compound  case  method  remark  result
hydroxylated m-ZrO2(-111) (4.5 bridging OH nm⁻²)  periodic surface cell, 1.33 nm² in area  r2SCAN+rVV10  -  slab VBM vs. vacuum -6.50 eV; CBM of the slab vs. vacuum -2.13 eV
α-cristobalite SiO2(101) surface with 4.9 single silanol groups/nm²  reaction O-Zr(NEtMe)3* + H2O + H2O → O-Zr(NEtMe)2(OH)* + HNEtMe + H2O (co-reactant's ligand exchange; following O-H* + Zr(NEtMe)4 → O-Zr(NEtMe)3* + HNEtMe; the grafted Zr is bonded to one O and one OH of the surface), simulation box cross-sectional area: 1.63 nm2  r2SCAN+rVV10  -  top of the slab's occupied states referenced to vacuum before the step -4.76 eV; E_LUMO of the slab vs. vacuum (before the step) -1.18 eV
a-Al2O3 with 7.2 F atoms/nm²  etch step *AlF2 + *O + HF(g) + H2O(g) → *AlF2-F + *O-H + H2O(g), where F is shared with Al (HF splitting its H-F bond over AlF2 and O, with H2O as the proton's relay), site whose aluminum atom initially binds F, F, O and O at 1.65, 1.72, 1.79 and 1.82 Å respectively, in-plane cell area 1.11 nm²  r2SCAN+rVV10  one patch of a glass that a learned potential made; one site of one small amorphous model; the surface is metastable, as it has a lower form  highest occupied orbital energy of the initial slab on the absolute vacuum scale -8.38 eV; energy of the lowest unoccupied state of the initial slab, referenced to vacuum -3.91 eV
Si(110), with one H on each top Si atom  etch step (*Si)Si(OH)3 + HF(g) → *SiH + SiF(OH)3(g) (HF breaking the last Si-Si back bond; once the site has reacted with 2 H2O), 1.25 nm² cell  r2SCAN+rVV10  its k-points omit Γ, so the gap may be too wide; may include the relief of strain in an etched pit  E_HOMO of the reacted slab (E_vac = 0, any gas product removed) -5.35 eV; lowest unoccupied eigenvalue of the reacted slab, referenced to the vacuum level, with no gas-phase products present -3.23 eV